{"compound": "SrS2", "space_group": "C2/c", "system": "P-on-S substitution, substitution level 1/16", "method": "r²SCAN", "cell parameter a [Å]": 9.123, "lattice constant b [Å]": 4.572, "cell length c [Å]": 8.470, "average distance from the dopant atom to the nearest neighboring atom [Å]": 2.095, "relative variation of the volume per atom [%]": 0.605}
{"compound": "CsMg4P2As", "space_group": "P4/mmm", "system": "Ge-on-As substitution, substitution level 1/4", "method": "r²SCAN", "cell parameter a [Å]": 4.410, "cell length c [Å]": 10.66, "⟨d⟩ from the doped site to its 8 NNs [Å]": 2.756, "relative variation of the volume per atom [%]": 0.120}